Simulation summary

Compound & Symmetry & Method & Result \\
\hline
Ti4Nb4Sn3 & I4/mmm & DFT (r2SCAN) & bulk modulus 140 GPa \\
Ir & P63/mmc & DFT (r2SCAN) & ρλ figure of merit along the worst transport axis 4.57 ×10⁻¹⁶ Ω m² \\
YMgRhPd & F-43m & DFT (r2SCAN) & Y 4d partial density of states at the Fermi level per eV per Y atom 0.52; Rh 4d partial density of states at the Fermi level per eV per Rh atom 0.45; Pd 4d partial density of states at the Fermi level per eV per Pd atom 0.26 \\
Ag2HgIBr3 & Cm & r2SCAN+rVV10 & effective mass of holes at 8° to the c-axis 1.0 mₑ; m_h* (∥ b) 1.9 mₑ; effective mass of holes at 8° to the bc-plane normal 2.0 mₑ \\
TlAgFeBr4 & I-4 & r2SCAN+U+rVV10 & magnetic moment 0.57 μ_B/atom \\
NaCu2HgCl6 & C2/c & r2SCAN+U+rVV10 & V/N 23.6 Å³ per atom \\
TiSnS3 & Pnma & hybrid DFT (HSE06) & calculated bandgap energy 0.82 eV \\
Mg5RhIn2 & I4/mmm & DFT (r2SCAN) & Bader volume averaged over Mg sites 7.4 Å3; Bader volume averaged over Rh sites 54.5 Å3; Bader volume averaged over In sites 33.7 Å3 \\
ScHfRh & P4/nmm & DFT (r2SCAN) & electron occupation of the 3d subshell per scandium atom 1.8; normalized first moment of the occupied Sc 3d projected density of states about E_F -1.73 eV; electron occupation of the 5d subshell per hafnium atom 3.0; normalized first moment of the occupied Hf 5d projected density of states about E_F -1.99 eV; electron occupation of the 4d subshell per rhodium atom 8.4; normalized first moment of the occupied Rh 4d projected density of states about E_F -3.05 eV \\
ordered GaSe0.75S0.25 & P63mc & r2SCAN+rVV10 & m_h* (ab plane) 1.9 mₑ; m_h* along c 0.17 mₑ \\
TiTaCrRh & P4mm & DFT (r2SCAN) & real permittivity ε′ at 633 nm 5.5; Im(ε) at 633 nm 33 \\
AgBiO(AsO4) & C2/c & DFT (r2SCAN) & Ag 4d partial density of states at the Fermi level per eV per Ag atom 0.32; Bi 6s partial density of states at the Fermi level per eV per Bi atom 0.19; Bi 6p partial density of states at the Fermi level per eV per Bi atom 0.025; As 4s partial density of states at the Fermi level per eV per As atom 0.004; As 4p partial density of states at the Fermi level per eV per As atom 0.011; O 2p partial density of states at the Fermi level per eV per O atom 0.14 \\
ordered NbTe1.5S0.5 & P3m1 & r2SCAN+rVV10 & electronic DOS at the Fermi energy 0.48 per eV per atom \\
Mg4Ag3 & R-3 & DFT (r2SCAN) & average QTAIM charge of Mg 1.48 e; average QTAIM charge of Ag -1.97 e \\
ThTeO5 & C2/c & DFT (r2SCAN) & V_zz(Th) -11.9 ×10²¹ V/m²; quadrupole asymmetry parameter for thorium 0.79; magnitude of the Th quadrupole coupling constant 895 MHz; position of the highest-frequency peak in the thorium NQR spectrum 245 MHz; V_zz(Te) 22.4 ×10²¹ V/m²; quadrupole asymmetry parameter for tellurium 0.75 \\
Ni2In-type ytterbium dihydride & - & DFT (r2SCAN) & total DOS at the Fermi energy calculated with SOC 0.26 per eV per atom \\